DFT results

reaction Ru(EtCp)2* + O* → Ru(EtCp)* + cyclo[C(CH2CH3)(O)CHCHCHCH]* on Ru(10-15) | optB88-vdW//rev-vdW-DF2 (remark: the same calculation in rev-vdW-DF2 missed its lab check; a much lower path may exist; only an estimate, as no saddle converged) | activation energy relative to the separately adsorbed reactants 1.31 eV
reaction Si2H6* + F* → SiH3SiH2* + HF* on the Mo(111) surface | r2SCAN+rVV10//rev-vdW-DF2 (remark: the same calculation in rev-vdW-DF2 missed its lab check; the path may rise further; only an estimate, as no saddle converged; further bonds break past the saddle; the top lies below the separated reactants or products) | activation energy relative to the separately adsorbed reactants -0.04 eV